compound	system	theory	remark	H-Ge distance at the transition state (a bond that the reaction forms) [Å]	N-H distance at the transition state (a bond that the reaction breaks) [Å]	lower bound on the transition state's imaginary frequency [cm-1]
otherwise adsorbate-free Ge(001)-(2×1)	reaction NH* → N* + H* (decomposition of an adsorbed fragment; the group's H moves to a surface Ge atom that is two bonds from its site) bridging the two atoms of one dimer (Ge and Ge), 2.56 nm² simulation cell	r²SCAN+rVV10	other bonds change too; the surface rearranged as it relaxed	1.68	1.79	964